Calculated properties

Crystal & Symmetry & Theory & Result \\
\hline
LaBiOTe2 & P4/nmm & r2SCAN+rVV10 & atomic volume 29.0 A^3/atom \\
Hf5S8 & C2/m & DFT (r2SCAN) & 450 nm reflectance 23 %; 550 nm reflectance 14 %; 633 nm reflectance 27 %; 650 nm reflectance 30 % \\
CaLa3Zn4 & P4/mmm & DFT (r2SCAN) & unscreened plasma frequency 3.38 eV; Fermi velocity v_F (rms) 4.11 ×10⁵ m/s; bulk resistivity × electron mean free path 19.6 ×10⁻¹⁶ Ω m²; lowest plasma frequency ω_p 3.24 eV; largest intraband plasma frequency 3.45 eV; ρ × λ (best axis) 19.3 ×10⁻¹⁶ Ω m² \\
RaAsF & Cmcm & r2SCAN+rVV10 & unscreened plasma frequency 3.22 eV; Fermi velocity v_F (rms) 7.40 ×10⁵ m/s; bulk resistivity × electron mean free path 37.9 ×10⁻¹⁶ Ω m²; lowest plasma frequency ω_p 0.22 eV; largest intraband plasma frequency 5.15 eV; ρ × λ (best axis) 16.7 ×10⁻¹⁶ Ω m² \\